La4SnSe3 [I4/mmm, no. 139] was studied in Ziman's formula (on r2SCAN's electron-phonon coupling, with PBEsol's spin-orbit correction), where its phonon-limited TCR at room temperature equals 0.349 % per K.

Within Ziman's formula (on r2SCAN's electron-phonon coupling, with PBEsol's spin-orbit correction), Hf2AlSi [Amm2, no. 38] is found to have a phonon-limited TCR at room temperature of 0.373 % per K.

Within Ziman's formula (on r2SCAN's electron-phonon coupling, with PBEsol's spin-orbit correction), LiSc2Pt2 [Immm, no. 71] is found to have a phonon-limited TCR at room temperature of 0.364 % per K.

Within Ziman's formula (on r2SCAN's electron-phonon coupling, with PBEsol's spin-orbit correction), Hf5Si3 [P6_3/mcm, no. 193] is found to have a phonon-limited TCR at room temperature of 0.365 % per K.

Sc3Te2Se2 [C2/m, no. 12] (spin-orbit: if heavy) was studied in Ziman's formula (on r2SCAN's electron-phonon coupling, with PBEsol's spin-orbit correction), where its phonon-limited TCR at room temperature equals 0.369 % per K.

TiWCu [P4/nmm, no. 129] was studied in Ziman's formula (on r2SCAN's electron-phonon coupling, with PBEsol's spin-orbit correction), where its phonon-limited TCR at room temperature equals 0.377 % per K.

Sc2HfN3 [P-3m1] was studied in Ziman's formula (on r2SCAN's electron-phonon coupling, with PBEsol's spin-orbit correction), where its phonon-limited TCR at room temperature equals 0.493 % per K.

Within Ziman's formula (on r2SCAN's electron-phonon coupling, with PBEsol's spin-orbit correction), Ba10Bi4O3 [I4/mmm, no. 139] is found to have a phonon-limited TCR at room temperature of 0.346 % per K.

Sc4TaN5 [Immm, no. 71] was studied in Ziman's formula (on r2SCAN's electron-phonon coupling, with PBEsol's spin-orbit correction), where its phonon-limited TCR at room temperature equals 0.392 % per K.

Within Ziman's formula (on r2SCAN's electron-phonon coupling, with PBEsol's spin-orbit correction), HfTaN [P3m1] (spin-orbit: if heavy) is found to have a phonon-limited TCR at room temperature of 0.415 % per K.

Within Ziman's formula (on r2SCAN's electron-phonon coupling, with PBEsol's spin-orbit correction), YHf2N3 [P-3m1, no. 164] is found to have a phonon-limited TCR at room temperature of 0.434 % per K.

W3Ge4 [I4/mmm, no. 139] was studied in Ziman's formula (on r2SCAN's electron-phonon coupling, with PBEsol's spin-orbit correction), where its phonon-limited TCR at room temperature equals 0.369 % per K.

Within Ziman's formula (on r2SCAN's electron-phonon coupling, with PBEsol's spin-orbit correction), Hf3Pd4Ge4 [Immm] is found to have a phonon-limited TCR at room temperature of 0.353 % per K.

BiCu3S4 [Pmn2_1, no. 31] was studied in Ziman's formula (on r2SCAN's electron-phonon coupling, with PBEsol's spin-orbit correction), where its phonon-limited TCR at room temperature equals 0.355 % per K.

Within Ziman's formula (on r2SCAN's electron-phonon coupling, with PBEsol's spin-orbit correction), Pt2PdSi [C2/m, no. 12] (spin-orbit: if heavy) is found to have a phonon-limited TCR at room temperature of 0.353 % per K.

HfTaAlC [P-6m2, no. 187] was studied in Ziman's formula (on r2SCAN's electron-phonon coupling, with PBEsol's spin-orbit correction), where its phonon-limited TCR at room temperature equals 0.395 % per K.

niobium tin carbide MAX phase was studied in Ziman's formula (on r2SCAN's electron-phonon coupling, with PBEsol's spin-orbit correction), where its phonon-limited TCR at room temperature equals 0.399 % per K.

Within Ziman's formula (on r2SCAN's electron-phonon coupling, with PBEsol's spin-orbit correction), Sc3IrAg2 [P-3m1] (spin-orbit: if heavy) is found to have a phonon-limited TCR at room temperature of 0.354 % per K.

rock-salt hafnium carbide (spin-orbit: if heavy) was studied in Ziman's formula (on r2SCAN's electron-phonon coupling, with PBEsol's spin-orbit correction), where its phonon-limited TCR at room temperature equals 0.508 % per K.

PtCuGa4 [P4/mmm, no. 123] was studied in Ziman's formula (on r2SCAN's electron-phonon coupling, with PBEsol's spin-orbit correction), where its phonon-limited TCR at room temperature equals 0.350 % per K.

Mg3TaIr4 [Im-3m, no. 229] (spin-orbit: if heavy) was studied in Ziman's formula (on r2SCAN's electron-phonon coupling, with PBEsol's spin-orbit correction), where its phonon-limited TCR at room temperature equals 0.360 % per K.

Hf3Ni4Si4 [Immm, no. 71] was studied in Ziman's formula (on r2SCAN's electron-phonon coupling, with PBEsol's spin-orbit correction), where its phonon-limited TCR at room temperature equals 0.386 % per K.

D022 TaNi3 [I4/mmm, no. 139] was studied in Ziman's formula (on r2SCAN's electron-phonon coupling, with PBEsol's spin-orbit correction), where its phonon-limited TCR at room temperature equals 0.374 % per K.

Sc2Mg2Hf [I4/mmm] was studied in Ziman's formula (on r2SCAN's electron-phonon coupling, with PBEsol's spin-orbit correction), where its phonon-limited TCR at room temperature equals 0.359 % per K.